{"formula": "Si-I", "case": "substitutional cobalt impurity (Co_Si), q = -1, S = 1, approx. Cs point group", "xc": "HSE06", "net spin on all the Co atoms [electrons]": 2.05, "net spin on all the Si atoms [electrons]": -0.05}
{"formula": "amorphous HfO2 with 6.7 OH/nm²", "case": "WCl5 adsorbed, 10 Pa gas pressure, 1.19 nm² cell", "xc": "transition-state theory on ωB97M-V//r2SCAN+rVV10", "remark": "not checked against measurements; includes a rearrangement of the surface; one patch of a glass that a learned potential made", "log10 of the equilibrium fractional coverage by the intact molecule, ignoring reactions (250 °C)": 0.0}